Calculated properties

r2SCAN meta-GGA predicts that the (0 1 0) surface of farringtonite (magnesium phosphate) (a half layer of Mg termination above O, from the bulk band edges) has an electron affinity χ of 0.87 eV.
HSE06 hybrid DFT predicts that the (0 1 0) surface of Ca2LaRuO6 (space group #7) (O termination above O and CaO, from the bulk band edges) has an electron affinity χ of 3.69 eV.
r2SCAN+rVV10 predicts that the (0 0 1) surface of LaYSe3 (space group #62) (Y termination above Se, from the bulk band edges) has an electron affinity χ of 3.97 eV.
HSE06 hybrid DFT predicts that the (0 1 0) surface of barium titanate (BaTiO3) (space group #20) (2 O termination above Ba2Ti2O2, from the bulk band edges) has an electron affinity χ of 2.05 eV. When BaTiO3 (phase not stated) is measured, the electron affinity is 3.82 eV (conduction band minimum relative to vacuum).
HSE06 hybrid DFT gives the (0 0 1) surface of ordered Sr0.5Ca1.5Sn (space group #26) (Sr termination above Ca, from the bulk band edges) an electron affinity χ of 1.62 eV.
r2SCAN+U predicts that the (1 0 0) surface of CrGeSbO6 (space group #102) (3 O termination above CrGeSb, from the bulk band edges) has an electron affinity χ of 5.46 eV.
HSE06 hybrid DFT predicts that the (1 0 1) surface of Ruddlesden–Popper Sr2FeO3F (a half layer of Fe2O2 termination above OF, from the bulk band edges) has an electron affinity χ of 1.30 eV.
HSE06 hybrid DFT gives the (0 2 1) surface of CoPt3O6 (space group #65) (2 O termination above O, from the bulk band edges) an electron affinity χ of 4.65 eV.
r2SCAN meta-GGA predicts that the (1 0 0) surface of GaAlO3 (space group #33) (3 O termination above 2 O, from the bulk band edges) has an electron affinity χ of 3.62 eV.
r2SCAN meta-GGA predicts that the (0 0 1) surface of AgHg2AlS4 (space group #121) (a half layer of Hg termination above 2 S, from the bulk band edges) has an electron affinity χ of 4.85 eV.
r2SCAN meta-GGA predicts that the (0 0 1) surface of RbC2N7O6 (space group #2) (O termination above N, from the bulk band edges) has an electron affinity χ of 5.02 eV.
HSE06 hybrid DFT predicts that the (0 1 0) surface of BaFe2(P2O7)F2 (space group #59) (a half layer of Fe termination above O, from the bulk band edges) has an electron affinity χ of 1.39 eV.
HSE06 hybrid DFT predicts that the (001) surface of Pb2CdO2Cl2 (space group C2/m) (ending in Cl over Pb, from the bulk band edges) has an electron affinity χ of 2.96 eV.
r2SCAN meta-GGA predicts that the (0 1 0) surface of PdScF6 (space group #2) (F termination above 2 F, from the bulk band edges) has an electron affinity χ of 7.76 eV.
r2SCAN meta-GGA predicts that the (2 0 1) surface of ScSe2 (space group #12) (Se termination above Se and Sc, from the bulk band edges) has an electron affinity χ of 5.48 eV.
r2SCAN meta-GGA predicts that the (10-11) surface of Ba3W2O9 (space group #167) (O (out of BaO2) termination above BaO (out of BaO2) and O, from the bulk band edges) has an electron affinity χ of 2.56 eV.